Computed values

DFT-r2SCAN predicts that Ga3AlN2Sb2 (R3m) has a lowest optical phonon at the zone centre (negative if imaginary) of -33.29 cm⁻¹.
DFT-PBEsol gives Ba2LuPO6 (Fm-3m) (+0.8% isotropic strain within the (001) plane) (remark: without LO-TO splitting) a highest zone-center phonon frequency of 741 cm⁻¹.
DFT-r2SCAN predicts that Nb4C2PS (P-6m2) has a density of states within about 0.2 eV of the Fermi level of 0.388 states/eV per atom.
r²SCAN+D3(BJ) gives AlGaTe3 (P21/m) a computed smallest direct gap of 1.010 eV.